Computed values

With PET-OMAD-S (machine-learned potential), we obtain for HfCuZn in P6̄2m, hexagonal (remark: without LO-TO splitting) a highest Γ-point phonon frequency of 226 cm⁻¹.
Calculations on Au substituting for Mg (site 2 of 2) in Mg3Zn5O8 in Fmm2 (1 in 6) with rVV10 yield a net spin magnetization integrated over the cell of 0.926 Bohr magnetons and a highest spin moment of any atom of 0.408 Bohr magnetons.
Calculations on AgGaSTe in I2₁2₁2₁, orthorhombic with r2SCAN (remark: doubtful) yield a directionally averaged hole effective mass (harmonic mean) of 0.586 mₑ.
Calculations on CuIn₅ (100) in I4/mcm, tetragonal (10.4 Å thick) with r²SCAN+SOC yield a N(E) within ~0.2 eV of EF of 0.415 states/eV per atom.
With HSE06, we obtain for Ti₂MoPd (110) in Fm3̄m, cubic (4.4 Å thick) (remark: doubtful: it includes the strain energy of another functional's geometry) a surface formation energy of 2.23 J/m^2.
Calculations on a neutral Ta vacancy in Ta2W3C5 in Amm2 (30-atom cell, from the pure elements) with HSE06 (remark: doubtful: it includes the strain energy of another functional's geometry) yield a formation energy E_f of 5.91 eV.
Calculations on Au incorporated on the Pd sublattice in ScZr₂PdCu₂Al₃ in Amm2, orthorhombic (on 1 of 4 sublattice sites) with SevenNet-l3i5 (machine-learned potential) yield a substitutional energy of 0.66 eV.
With r2SCAN, we obtain for Ir₂BiO₆ in P3̄1m, trigonal (remark: not the ground state) a N(E) within ~0.2 eV of EF of 0.327 states/eV per atom, a spin polarisation in the vicinity of the Fermi level of -44.48 % and a highest spin moment of any atom of 0.588 Bohr magnetons.
With PBEsol, we obtain for LaFeF₆ in Fm3̄m, cubic a total magnetic moment per atom of 0.62 Bohr magnetons per atom.
Calculations on zinc tantalate (001) in P4₂/mnm, tetragonal (4.6 Å thick) with HSE06 yield a valence band maximum below the vacuum level of 9.03 eV.
With PET-OMat-S (machine-learned potential), we obtain for VRhNi2 in P4/mmm a shear modulus (VRH average) of 109.8 GPa, a VRH Young's modulus of 281.4 GPa, a stiffness matrix element C11 of 322.7 GPa, a stiffness matrix element C12 of 171.5 GPa, a stiffness matrix element C13 of 157.4 GPa and a stiffness matrix element C33 of 311.4 GPa.
Calculations on Co6HfTi2Si6 in Fmmm with PBEsol yield a computed Eg of 0.00 eV.
Calculations on GaAlBAs₃ (100) in Imm2, orthorhombic (3.8 Å thick) with r²SCAN+D3(BJ) yield a valence band maximum below the vacuum level of 5.12 eV.
Calculations on Zr substituting for Nb (14-fold site) in Nb4W2Mo3 in P-3m1 (1 in 16) with v2-sregTM (remark: doubtful: the average over energy may be far from the value at the Fermi level itself, and can even change the other way) yield a N(E) within ~0.4 eV of EF of 0.635 states/eV per atom.
Calculations on a neutral vacancy on the As sublattice (site 3 of 3) in Al₆PAs₅ in C2, monoclinic (48-atom supercell) with r2SCAN yield a net spin magnetization integrated over the cell of 1 Bohr magnetons and a highest spin moment of any atom of 0.084 Bohr magnetons.
Calculations on the (11-20) surface of BeCdSSe in P3m1 (17.1 Å film) with r2SCAN yield a valence band maximum below the vacuum level of 5.30 eV.
Calculations on FeNi₆ (112̄0) in R3̄, rhombohedral (9.8 Å thick) with PBEsol yield a N(E) within ~0.2 eV of EF of 1.320 states/eV per atom, a spin polarisation in the vicinity of the Fermi level of -73.17 % and a highest spin moment of any atom of 2.860 Bohr magnetons.
Calculations on ZrTiCu2Si4 in P4mm with MS0 yield a N(E) within ~0.4 eV of EF of 0.390 states/eV per atom.
With r2SCAN, we obtain for Cs₄Mg₂SnSi in Amm2, orthorhombic a transverse elastic wave velocity in the polycrystal of 1.255 km/s and an elastic Debye temperature θD of 117.3 K.
With LDA, we obtain for Y₂IrGe in P2₁/m, monoclinic a N(E) within ~0.2 eV of EF of 0.759 states/eV per atom.
Calculations on a neutral Zr vacancy in ZrIrIn5 in P4/mmm (28-atom cell, from the pure elements) with MACE-MPA-0 (machine-learned potential) yield a formation energy E_f of 0.72 eV.
With LDA, we obtain for Hf₃Zr₃CoIn₂ in P6̄2m, hexagonal (remark: doubtful: it includes the strain energy of another functional's geometry) an enthalpy of formation of -0.26 eV per atom.
Calculations on Pd incorporated on the Pt sublattice (8-fold site) in LaPt₄Ga₆ in P6̄m2, hexagonal (on 1 of 12 sublattice sites) with HSE06 yield a substitutional energy of 0.35 eV.
With HSE06, we obtain for Al₃GaAs₃Sb in Cm, monoclinic a mean atomic volume of 24.4 Å³ per atom.
Calculations on KHfO₃ in C2/c, monoclinic with LDA (remark: doubtful: it includes the strain energy of another functional's geometry) yield an enthalpy of formation of -2.87 eV per atom.
With r²SCAN+rVV10, we obtain for Zr2Pt2Te3Se5 in Pm an enthalpy of formation of -0.92 eV per atom.
With HSE06, we obtain for KTlS in P2₁/m, monoclinic a unit-cell edge length a of 6.168 Å, a b-axis length of 4.572 Å, a c lattice constant of 7.559 Å, a calculated density of 4.697 g cm⁻³, an average nearest-neighbor distance ⟨dNN⟩ of 2.914 Å and a ∠(a, c) of the conventional cell of 113.9 °.
With MACE-MPA-0 (machine-learned potential), we obtain for Ca₂O₂Cl₃ in C2/m, monoclinic (remark: doubtful: it relaxed to a cell whose proportions differ from the given one's by over 8%) a B0 of 24 GPa.
With WC, we obtain for Cu₈Sn (001) in I4/mmm, tetragonal (7.4 Å thick) (remark: doubtful: the k-mesh, or the interpolation on it, may be too coarse) a N(E) within ~0.2 eV of EF of 0.228 states/eV per atom.
Calculations on HfNbTi₃C₅ in I4mm, tetragonal with PBEsol yield a stiffness matrix element C33 of 576.1 GPa, a stiffness matrix element C44 of 182.5 GPa, a Poisson's ratio (Voigt–Reuss–Hill average) of 0.206, an aggregate compressional wave velocity VP of 8.493 km/s, a transverse elastic wave velocity in the polycrystal of 5.168 km/s and an elastic Debye temperature θD of 772.6 K.
With HSE06, we obtain for Ag2CuIn4 in C2/m a computed Eg of 0.00 eV.
Calculations on InGaAl₄SbAs₅ in Cm, monoclinic with PBEsol+D3 (remark: doubtful: it includes the strain energy of another functional's geometry) yield a ΔH_mix relative to InGaAl₄Sb₆ (Cm) and InGaAl₄As₆ (Cm) of 26.03 meV per atom.